Computed values

compound & symmetry & case & functional & remark & result \\
\hline
polar orthorhombic ZrO2 (space group Pca2₁) & - & in-plane cell vectors of the polar phase's (101) plane scaled by +3% biaxial strain, own orientation of lowest energy & r2SCAN+rVV10 & not checked against measurements & smallest pseudocubic lattice constant 5.093 angstrom; length of the middle pseudocubic axis 5.213 angstrom; long-axis lattice parameter of the pseudocubic cell 5.294 angstrom \\
HfSiO4 & I41/amd & La on Hf's site next to a vacancy of O, charge +1, atom: Si with 4 O at 1.60 to 1.75 Å, 2.5 Å from the defect & r2SCAN ΔSCF & such values missed their lab check; the frozen core may make Si's shifts 10 to 20% too large & ΔE_B(Si 2p) relative to the perfect crystal 0.75 eV; Si 2p initial-state CLS vs. defect-free bulk 0.76 eV; core-hole screening component of the silicon 2p XPS chemical shift vs. the defect-free crystal -0.01 eV \\
Si3N4 on the polar faces of GaN & - & N dangling bond (backed by two Si and one Ga) (charge +1; 1.4 Å into the amorphous Si3N4 from the interface at the Ga face (0001) of GaN; nearest its centre are N at 0.0 Å, N at 1.5 Å and Si at 1.9 Å) in a stack & PBEsol on HSE06 geometries & atoms' shifts narrowly missed their lab check; one small model of the interface & defect-induced N 1s BE shift in the initial-state approximation (one atom, 3.2 Å from the defect center) 0.40 eV; defect-induced N 1s BE shift in the initial-state approximation (one atom, 3.3 Å from the defect center) 0.38 eV \\
gaseous HfCp2(NH2) & - & name: amidobis(cyclopentadienyl)hafnium & binary-encounter-Bethe (BEB) theory on G0W0 levels//ωB97X-D3(BJ) & not checked against measurements & total electron-impact ionization cross section Q_ion(50 eV) 32.4 Å²; total electron-impact ionization cross section Q_ion(70 eV) 33.6 Å²; total electron-impact ionization cross section Q_ion(100 eV) 32.2 Å²; total electron-impact ionization cross section Q_ion(200 eV) 25.0 Å²; total electron-impact ionization cross section Q_ion(500 eV) 14.5 Å²; total electron-impact ionization cross section Q_ion(1000 eV) 8.75 Å² \\